Computed values

Compound & Space group & Method & Result \\
\hline
C10H6BrNO2 & P-1 & r2SCAN+rVV10 & electron density-of-states effective mass 5.5 m0; N$_C$ (300 K) 3.2e+20 per cm³; spacing of the two lowest CBs 0.14 eV; m$_h$ 4.3 m0; valence band DOS mass 4.9 m0; effective valence band density of states (300 K) 2.7e+20 per cm³ \\
Zr4Cr4Si7 & I4/mmm & r²SCAN & PDOS(E$_F$) of zirconium 4d orbitals per eV per atom of Zr 0.72; PDOS(E$_F$) of chromium 3d orbitals per eV per atom of Cr 0.82; PDOS(E$_F$) of silicon 3p orbitals per eV per atom of Si 0.12 \\
SrCoAs$_2$O$_7$ & P2$_1$/c, #14 & r2SCAN+U & largest local spin moment inside an integration sphere 2.57 Bohr magnetons; energy of the lowest competing magnetic order relative to the lowest altermagnetic order -0.1 meV per magnetic atom \\
ScHfPdCu & F$\bar{4}$3m, #216 & r²SCAN & imaginary part of the interband dielectric function at 0.5 eV 113; imaginary part of the interband dielectric function at 0.75 eV 43; imaginary part of the interband dielectric function at 1 eV 19; imaginary part of the interband dielectric function at 1.25 eV 10; imaginary part of the interband dielectric function at 1.5 eV 9.7; imaginary part of the interband dielectric function at 2 eV 6.9 \\
TlAgSn$_2$Cl$_6$ & P1, #1 & r2SCAN+rVV10 shifted to the HSE06 gap & long-wavelength refractive index 2.08; electronic contribution to the dielectric constant 4.35; n(589 nm) 2.17; long-wavelength Δn 0.088; birefringence Δn at 589 nm 0.107; V-number 16 \\
La$_2$N$_2$S & C2/c, #15 & r²SCAN & average net Bader charge per La atom 1.83 e; average net Bader charge per N atom -1.13 e; average net Bader charge per S atom -1.39 e \\
C13H18N2O4 & P-1 & r2SCAN+rVV10 & d$_{NN}$(H–O) 0.98 Å; d$_{NN}$(C–H) 1.09 Å; minimum N–N interatomic distance 1.13 Å; d$_{NN}$(C–O) 1.21 Å; d$_{NN}$(C–N) 1.30 Å; minimum C–C interatomic distance 1.45 Å \\
La$_5$Sn$_2$Bi$_2$ & Cmce, #64 & r2SCAN+rVV10 & average net Bader charge per La atom 1.33 e; average net Bader charge per Sn atom -1.69 e; average net Bader charge per Bi atom -1.64 e \\
LaAgAl & P-62m & r²SCAN & N(E$_F$) 0.65 per eV per atom \\
RbKZrBr6 & P-31c & r2SCAN+rVV10 & electron density-of-states effective mass 14 m0; N$_C$ (300 K) 1.3e+21 per cm³; spacing of the two lowest CBs 0.00 eV; m$_h$ 4.1 m0; valence band DOS mass 11 m0; effective valence band density of states (300 K) 9.7e+20 per cm³ \\
RhZr$_6$Br$_{15}$ & Im$\bar{3}$m, #229 & r2SCAN+rVV10 & electron density-of-states effective mass 3.3 m0; N$_C$ (300 K) 1.5e+20 per cm³; spacing of the two lowest CBs 0.00 eV; m$_h$ 0.87 m0; valence band DOS mass 1.6 m0; effective valence band density of states (300 K) 5.2e+19 per cm³ \\
NbPtCuZn & F$\bar{4}$3m, #216 & r²SCAN & shear modulus 30.3 GPa; elastic modulus 86.5 GPa; transverse contraction ratio 0.43; calculated density 11.8 g/cm3; inverse volume compressibility 194 GPa; universal elastic anisotropy (A$_U$) 26 \\